Computed values

When the band of the skeletal bend at Mo bonded to three N and O (mixed with the skeletal bend at C bonded to three C and N; the lower in wavenumber of 2 such; 2 modes per cell) at the reacting site after the step O-H* + Mo(NtBu)2(NMe2)2 → O-Mo(NtBu)2(NMe2)* + HNMe2 on α-cristobalite SiO2(101) with 4.9 single silanols per nm² (1.6 nm² cell) is calculated with r²SCAN+rVV10 (remark: the product may have lower forms; less sure, as it couples to atoms that were held), the share of the named motion in the band is 37 %.